Pb3ZnS3Se in P3m1 / GGA-PBEsol / direction-averaged hole mass mh (harmonic mean) 0.631 mₑ
Ta2W3C5 in Amm2 / HSE06 hybrid DFT / density of states N(E) averaged over approximately EF ± 0.2 eV 0.407 states/eV per atom
PbO2 in Pnma / DFT-LDA / density of states N(E) averaged over approximately EF ± 0.4 eV 0.562 states/eV per atom
delta-NiIn in Pm-3m / PET-OMAD-S (machine-learned potential) / G_VRH 38.71 GPa / isotropic Young's modulus in the Voigt–Reuss–Hill (VRH) scheme 105.3 GPa / elastic tensor component C11 150.9 GPa / elastic tensor component C12 113.1 GPa / elastic tensor component C44 62.35 GPa / highest Γ-point phonon frequency of the simulation cell 202.1 cm-1